- NbGeSb (space group P4/nmm, no. 129): r²SCAN shear modulus 92.0 GPa, Young's modulus 224 GPa, Poisson ratio 0.22, density 8.31 g/cm³, hydrostatic bulk modulus 132 GPa, universal anisotropy index 0.10
- Pb₃Cu₃(PO₄)₄ (space group C2/c, no. 15): r²SCAN shear modulus 31.7 GPa, Young's modulus 82.4 GPa, Poisson ratio 0.30, density 5.62 g/cm³, hydrostatic bulk modulus 66.8 GPa, universal anisotropy index 0.46